Computed values

Within DFT-PBE, Sc7InN8 [P2/m] (-3.6% uniaxial strain along [001], other dimensions held) is found to have an energy relative to the unstrained structure of 20.04 meV/atom and a σ (uniaxial, tension positive) of -15.17 GPa. CdSbS2Br [C2/m] (+1.5% uniaxial strain along [100]) was studied in DFT-r2SCAN, where its lowest optical phonon frequency at Γ (imaginary shown as negative) equals 31.15 1/cm, its orientationally averaged electronic relative permittivity εr,∞ equals 7.180 and its n_avg (long-wavelength limit, mean over directions) equals 2.679. Within RPBE, LiCa2LaTi4O12 [I4/mmm] (at 16 GPa) is found to have a calculated bandgap of 2.2 eV. Within DFT-PBEsol, Si2GeSn [P-4m2] (remark: without LO-TO splitting) is found to have an ω_max(Γ) of 377 1/cm. Within DFT-PBE, BaTaO3 [Pm-3m] is found to have a polycrystalline Poisson's ratio ν (Hill average) of 0.277, a vL (polycrystal) of 5.880 km/s, a polycrystalline shear wave velocity of 3.264 km/s and a θD from the mean sound velocity of 449.6 K. Zn4GeSiO8 [I-4] was studied in HSE03, where its calculated bandgap equals 3.8 eV. SnGe4STe4 [R3m] (+2.4% biaxial strain in the (0001) plane, other dimensions held) was studied in rev-vdW-DF2, where its average nearest-neighbour interatomic distance equals 2.861 Å, its d_min(Te–first shell) equals 2.879 Å and its largest Te–ligand distance in the first coordination shell equals 3.273 Å. Within HSE06@PBE, MgPbO3 [Pnma] (at 5 GPa) is found to have a calculated bandgap of 1.7 eV. VRuNb2O8 [Immm] (+1% biaxial strain in the (001) plane) was studied in MACE-MPA-0 (machine-learned potential), where its atomic volume equals 12 Å³ per atom. Within DFT (LDA), SnReS3Se [P3m1] (at 1.5 GPa) is found to have a magnetic moment per atom of 0.1 μB per atom. Within DFT (LDA), sphalerite (zinc sulfide) (-2.4% biaxial strain in the (001) plane) is found to have a calculated bandgap of 2.1 eV. When unstrained ZnS (sphalerite, F-43m) is measured, the band gap is 3.6 eV (at Γ). CuPt-ordered Ga2PAs (+2.4% uniaxial strain along [0001], other dimensions held) was studied in DFT (LDA), where its calculated min. direct gap equals 0.315 eV. Experiment gives GaP0.5As0.5 (alloy, F-43m) a smallest direct gap of 2.04 eV (polycrystal, 1e+17 carriers per cm³, 300 K, electroreflectance).